Computed values

Calculations on the reaction Ir(CH3NC(CH2)NCH3)(CO)2* → Ir(CO)2* + CH3NC(CH2)NCH3* on Si-terminated IrSi(011) (axes b < a < c) with rev-vdW-DF2 yield a Ir-N distance in the transition state (breaking bond) of 2.95 Å, a magnitude of the transition state's imaginary frequency (rigid slab) of 64 cm-1, a net Bader charge on the adsorbate in the transition state of -1.82 e and a zero-point correction to the forward barrier of -0.04 eV.